| crystal | space group | system | method | remark | isotropic component of the boron-11 hyperfine interaction [MHz] | A_dip(¹¹B) (A∥ = A_iso + 2A_dip) [MHz] | nuclear quadrupole coupling constant of ¹¹B [MHz] | net unpaired spin inside the atomic Voronoi polyhedron [electrons] |
|---|---|---|---|---|---|---|---|---|
| BN | F-43m | O on N's site next to a vacancy of B, charge +1, spin 3/2, about C3v symmetry, nucleus: B with 4 N at 1.53 to 1.57 Å, 1.53 Å from the atom with the most spin, mean of 3 alike | DD-PBE0 on HSE06 geometries | a state with opposed spins is lower; not HSE06's ground state | -7.40 | 1.11 | 0.33 | -0.004 |